Simulation summary

According to HSEsol, Br_{Se} in W₃Se₂Te₄ (space group P-6m2) (site fraction 1/8) (remark: doubtful) has a total spin moment per cell of 0.500 μB and a largest atomic spin magnetic moment of 0.195 μB.
According to r²SCAN+D3(BJ), a neutral S-on-Pt antisite in ZrPtSSe3 (space group Pm) (24-atom cell, from the pure elements) has a formation energy of 2.5 eV.
According to r²SCAN+D3(BJ)-ATM, a (100)-oriented surface of Nb₇Mo (space group I4/mmm) (film 4.6 angstroms in thickness) has a γ_surf of 2.6 J/m^2.
At the optB88-vdW level, MgHfIr₂ (space group Fm-3m) shows a density of electronic states g(E) within roughly 0.2 eV on either side of the Fermi level of 0.126 states/eV per atom.
According to r²SCAN+SOC, In₅NP₂Sb₂ (space group R3m) has a calculated E_gap of 0.0 eV.
At the DFT (PBEsol) level, a (110)-oriented surface of Rh₄CoGa₅ (space group P4/mmm) (film 6.3 angstroms in thickness) shows a density of electronic states g(E) within roughly 0.2 eV on either side of the Fermi level of 0.554 states/eV per atom and a DOS spin polarization near EF of -9.36 %.
According to DFT (PBEsol), Au_{Ag}⁰ (site 2 of 2) in PdAu₁₂Ag₃ (space group P4/mmm) (relative to the pure elements, supercell of 32 atoms) has a formation energy of 0.2 eV.
According to DFT-LDA, V_{C}⁰ (site 6 of 7) in Sn₂Si₆C₇Ge (space group R3m) (relative to the pure elements, supercell of 48 atoms) has a formation energy of 3.6 eV.